Crystal & Space group & Theory & Result \\
\hline
Au$_3$F$_2$S & Immm & r2SCAN-L & density of states within about 0.4 eV of the Fermi energy 0.235 states/eV per atom \\
OS$_8$W$_3$ & Cmmm & r2SCAN & density of states within about 0.4 eV of the Fermi energy 0.474 states/eV per atom \\
Ge$_2$Sn$_3$Te$_{10}$ & P$\bar{3}$m1 & SOGGA & density of states within about 0.4 eV of the Fermi energy 0.647 states/eV per atom \\
AlGa$_2$PSb$_2$ & Cm & r2SCAN & density of states within about 0.4 eV of the Fermi energy 0.046 states/eV per atom; highest phonon frequency at q = 0 for the cell used in the calculation 351.7 cm^-1 \\